diamond cubic Si (space group No. 227), gallium-aluminum pair (Ga_Si–Al_Si), charge -1, spin 1/2, about C3v symmetry, nucleus: Ga with 3 Si at 2.37 Å and 1 Al at 2.60 Å, part of the defect and with the most spin by r²SCAN on HSE06 geometries => spin density integrated over the atom's Voronoi cell 0.262 electrons